Simulation summary

Task: estimate the LAK ΔSCF on r²SCAN geometries result for the O atom (of those within 4 Å) whose 1s level changes most at an O vacancy (charge +2) in amorphous gallium-zinc oxide (1:2 Ga:Zn) (remark: not checked against measurements; a learned potential made the glass; without the cell's charged background, about 0.2 eV higher per unit of positive charge; most sites include a lasting rearrangement of the glass).
Answer: mean O 1s core-level binding-energy shift over 7 sites (relative to the O mean in the defect-free film) 0.53 eV, O 1s core-level binding energy shift relative to the O average in the defect-free film (minimum over 7 sites) -0.04 eV and O 1s core-level binding energy shift relative to the O average in the defect-free film (maximum over 7 sites) 1.28 eV

Q: What does HSE06 ΔSCF on r²SCAN geometries give for an O atom (neighbours Zn at 1.95 Å (which has 4 O), Ga at 1.96 Å (4 O), In at 2.11 Å (5 O), In at 2.26 Å (6 O); 2.46 Å from the defect) at interstitial H (charge -1; as H on metal; nearest metals Ga at 1.6 Å, Ga at 1.8 Å, Ga at 2.6 Å, Zn at 2.7 Å and Zn at 3.4 Å) in amorphous InGaZnO4 of low density (5.24 g/cm³) (remark: not checked against measurements; a learned potential made the glass; usually not the lowest form at this charge; without the cell's charged background, about 0.2 eV higher per unit of positive charge)?
A: The O 1s core-level binding energy shift relative to the O average in the defect-free film is -0.36 eV.

Task: estimate the r²SCAN ΔSCF result for an O atom (neighbours Zn at 1.90 Å (which has 4 O), In at 2.05 Å (5 O), In at 2.08 Å (6 O)) in amorphous In-Ga-Zn oxide (In:Ga:Zn = 3:1:2) (defect-free, quenched sample 7) (remark: not checked against measurements; a learned potential made the glass).
Answer: O 1s core-level binding energy shift relative to the O average in the defect-free film -0.22 eV

Q: What does r²SCAN ΔSCF on r²SCAN+rVV10 geometries give for an O atom (bonded to C and Hf; accepting an H bond from O) of intact adsorbed Hf(OMe)4 on hydroxylated monoclinic HfO2 (-111) facet with 2.3 terminal OH and 2.3 μ-OH groups per nm² (0.76 nm⁻² coverage) (remark: not checked against measurements; a bond of the surface opens)?
A: The binding-energy shift ΔEb of the O 1s photoemission peak, with O attached to C and Hf in gaseous hafnium(IV) methoxide as the reference is -0.88 eV, the initial-state part of the O 1s shift (relative to O bonded to C and Hf in gaseous Hf(OMe)4) is 0.31 eV and the final-state (screening) part of the O 1s shift (relative to O bonded to C and Hf in gaseous Hf(OMe)4) is -1.19 eV.

Task: estimate the r²SCAN ΔSCF result for an O atom (bonded to 2 Hf at 2.00 Å and 1 Ti at 2.04 Å; 2.9 Å from the defect's centre; 2.0 Å into the amorphous HfO2 from the electrode's outer plane) at O on N's site (in the electrode's outer plane) in a stack of amorphous HfO2 capacitor with TiN(001) electrodes (remark: atoms' shifts narrowly missed their lab check; one small model of the interface; the stack has a lower, rebuilt form; the shift's zero is unsure by a few tenths of an eV).
Answer: EB(O 1s) − ⟨EB⟩(O 1s in defect-free amorphous HfO2, 3–5.5 Å from the metal) -0.41 eV

Task: estimate the r²SCAN ΔSCF result for substitutional barium on the zirconium site in m-ZrO2 (charge -2, atom: O with 2 Zr at 1.94 to 2.07 Å and 1 Ba at 2.42 Å, 2.4 Å from the defect) (remark: such values missed their lab check; HSE06 may give another structure).
Answer: O 1s binding energy shift with respect to the corresponding site in the pristine bulk -0.90 eV, O 1s XPS chemical shift vs. the mean of all oxygen sites in the defect-free crystal -1.12 eV, initial-state component of the oxygen 1s XPS chemical shift, referenced to the same crystallographic site in the defect-free host -0.89 eV and ΔEB(O 1s) due to final-state effects (vs. the same site in the pristine host) -0.01 eV

Q: What does HSE06 ΔSCF on r²SCAN+rVV10 geometries give for an O atom (in C4H8O; bonded to C, and to Si of the surface) of reacted butanal (turned into C4H9O2 (with OH from the slab, on Si)) on silanol-terminated SiO2 (α-cristobalite, (101) face) with 4.9 single ≡Si–OH sites per nm² (0.61 nm⁻² coverage) (remark: not checked against measurements; other products may be lower)?
A: The core-level O 1s binding-energy shift (relative to O bonded to C in gaseous butanal) is -0.44 eV.

Q: What does LAK ΔSCF on r²SCAN geometries give for an O atom (neighbours Ga at 1.82 Å (which has 4 O), Zn at 1.92 Å (4 O), Zn at 1.95 Å (3 O); 3.47 Å from the defect) at an O vacancy (charge 0; the missing O was bonded to 2 In and 2 Zn; nearest metals Zn at 1.7 Å, In at 2.2 Å, In at 2.6 Å, Zn at 3.0 Å and Ga at 3.1 Å) in amorphous 1:1:2 indium-gallium-zinc oxide (remark: not checked against measurements; a learned potential made the glass)?
A: The O 1s core-level binding energy shift relative to the O average in the defect-free film is -0.62 eV.

Q: What does r²SCAN ΔSCF on r²SCAN+rVV10 geometries give for an O atom (bonded to 2 Si and Ti of the surface) of reacted NO (split into N (on Si and Ti) and O (on Si and Ti)) on pristine C54 TiSi2(001) (0.64 nm⁻² coverage) (remark: not checked against measurements; the thin slab distorts; the surface is metastable, as it has a lower form; other products may be lower)?
A: The ΔEB(O 1s) relative to O bound to 2 H in H2O(g), with the adsorbate-free work function φ added to the Fermi-referenced EB is -4.63 eV, the O 1s binding-energy shift excluding final-state relaxation, with the pre-adsorption surface work function added (reference: O bonded to 2 H in gas-phase H2O) is 0.63 eV and the O 1s binding-energy shift due to final-state effects, relative to oxygen bonded to 2 hydrogen atoms in gaseous H2O, after adding the work function of the surface without adsorbates is -5.26 eV.

Q: What does r²SCAN ΔSCF on HSE06 geometries give for an O atom (bonded to 2 Si at 1.62 to 1.64 Å with an angle of 127°; 2.3 Å from the defect's centre; 2.3 Å into the amorphous SiO2 from the interface) at an O vacancy (charge 0; 0.6 Å into the amorphous SiO2 from the interface) in a stack of SiO2 on Si(110) (remark: atoms' shifts narrowly missed their lab check; one small model of the interface)?
A: The O 1s BE shift (reference: mean peak position inside the amorphous SiO2, defect absent) is -0.52 eV.

Q: What does RPBE ΔSCF on r²SCAN+rVV10 geometries give for an O atom (bonded to N, and to Ta of the surface) of intact adsorbed N2O on TaN(100) (cubic, clean, distorted) (0.65 nm⁻² coverage) (remark: not checked against measurements; the thin slab distorts; the surface is metastable, as it has a lower form; the slab is probably too thin, so it may be 0.4 eV off; at best metastable, as a reacted form is lower)?
A: The O 1s CLS vs. N-bonded O in gas-phase N2O (WF of the adsorbate-free surface added) is -7.63 eV.

Q: What does HSE06 ΔSCF on r²SCAN+rVV10 geometries give for an O atom (in C3H6O2; bonded to H and C) of reacted EtCOOH (inserted into a surface Si-Si bond) on Cl/Si(100)-(2×1) (1 ML, one Cl per dimer atom) (0.85 nm⁻² coverage) (remark: not checked against measurements; other products may be lower)?
A: The core-level O 1s binding-energy shift (relative to O bonded to H and C in gaseous EtCOOH) is -1.72 eV.